Computed values

Task: estimate the DFT (PBEsol) result for CuLi2InF6 [R3, No. 146].
Answer: mean density of states in a window of roughly ±0.2 eV centred on EF 0.847 states/eV per atom

Task: estimate the BEEF-vdW result for ZnV2Se4 [C2/m, No. 12] ((001) in-plane biaxial strain of +0.5%).
Answer: mean density of states in a window of roughly ±0.2 eV centred on EF 0.510 states/eV per atom

Q: What does HSE06 hybrid DFT give for In3As2Sb [Immm, No. 71] ((001) in-plane biaxial strain of +2%)?
A: The mean density of states in a window of roughly ±0.2 eV centred on EF is 0.507 states/eV per atom, the total energy per atom referenced to zero strain is 5.445 meV/atom and the mean in-plane stress σ∥ (positive = tensile) is 1.553 GPa.

Q: What does r2SCAN meta-GGA give for Zr2Co3NiSi4 [C222, No. 21]?
A: The mean density of states in a window of roughly ±0.2 eV centred on EF is 0.434 states/eV per atom, the spin polarisation near the Fermi level is 3.54 %, the Voigt–Reuss–Hill shear modulus is 113.9 GPa, the VRH-averaged elastic modulus E is 284.2 GPa, the maximum local spin moment is 0.487 Bohr magnetons and the νH is 0.247.

Q: What does r2SCAN meta-GGA give for Ba2IrO4 [I4/mmm, No. 139] (ε_biax = +2% in the (001) plane, all other strains zero)?
A: The mean density of states in a window of roughly ±0.2 eV centred on EF is 0.576 states/eV per atom, the total energy per atom referenced to zero strain is 11.89 meV/atom and the mean in-plane stress σ∥ (positive = tensile) is 6.076 GPa.

Q: What does r2SCAN+SOC give for Nb [Fd-3m]?
A: The mean density of states in a window of roughly ±0.2 eV centred on EF is 0.957 states/eV per atom.

Q: What does r2SCAN+rVV10 give for AsS [P63mc] (remark: doubtful)?
A: The mean density of states in a window of roughly ±0.2 eV centred on EF is 0.768 states/eV per atom.

Q: What does DFT (PBEsol) give for AgCu [P4/mmm, No. 123] (under uniaxial strain of -2% in the [100] direction) (remark: doubtful: the k-mesh, or the interpolation on it, may be too coarse)?
A: The mean density of states in a window of roughly ±0.2 eV centred on EF is 0.287 states/eV per atom.